At the rev-vdW-DF2//r2SCAN+rVV10 level, SiH3(NMe2) adsorbed on α-cristobalite SiO2(101) with 4.9 single silanols per nm² (coverage 0.61 per nm², intact) (remark: the same calculation in r2SCAN+rVV10 missed its lab check) shows a ΔE_ads (negative means binding) of -0.71 eV.